Simulation summary

HfTaAg (P4/nmm, no. 129) by MACE-MPA-0 (machine-learned potential) (remark: without LO-TO splitting) -> top optical phonon 130 cm⁻¹
Ni<sub>7</sub>Ge (Fm-3m, no. 225) by HSE12 (remark: doubtful; without LO-TO splitting) -> top optical phonon 287 cm⁻¹
1T-SiTe2 (P-3m1), +2.4% biaxial strain in the (0001) plane by r2SCAN+rVV10 (remark: without LO-TO splitting) -> top optical phonon 332 cm⁻¹
LuZrTi<sub>2</sub>P<sub>2</sub> (I4mm, no. 107), (001)-plane biaxial strain: +1.5%, cell clamped out of plane by MACE-MPA-0 (machine-learned potential) (remark: without LO-TO splitting) -> top optical phonon 311 cm⁻¹
ordered K<sub>2</sub>Se<sub>0.5</sub>Te<sub>0.5</sub> (P4/mmm, no. 123) by PBEsol (remark: without LO-TO splitting) -> top optical phonon 145 cm⁻¹
Li<sub>2</sub>TlCl<sub>3</sub> (Immm, no. 71) by optB86b-vdW (remark: without LO-TO splitting) -> top optical phonon 356 cm⁻¹
W<sub>2</sub>RuN (P-6m2, no. 187) by HSE06 (remark: without LO-TO splitting) -> top optical phonon 532 cm⁻¹
In5P4Sb (R3m) by PET-OMat-S (machine-learned potential) (remark: without LO-TO splitting) -> top optical phonon 308 cm⁻¹
Be<sub>2</sub>Si<sub>2</sub>P<sub>3</sub>As (C2, no. 5) by PBEsol (remark: without LO-TO splitting) -> top optical phonon 601 cm⁻¹
GaAl<sub>2</sub>B<sub>2</sub>As<sub>5</sub> (R3m, no. 160), fixed InAl<sub>2</sub>B<sub>2</sub>As<sub>5</sub> cell by r2SCAN (remark: without LO-TO splitting) -> top optical phonon 606 cm⁻¹
HgGaSe (P-6m2, no. 187) by PBEsol (remark: without LO-TO splitting) -> top optical phonon 273 cm⁻¹
In<sub>3</sub>GaP<sub>2</sub>Sb<sub>2</sub> (Cm, no. 8), at a pressure of 2 GPa by SG4 (remark: without LO-TO splitting) -> top optical phonon 332 cm⁻¹